Simulation summary

Calculations on ClO2 → ClO + O (gas phase) with ωB97M-V//ωB97X-D3(BJ) (remark: not checked against measurements) yield a bond dissociation energy at 0 K of 2.42 eV.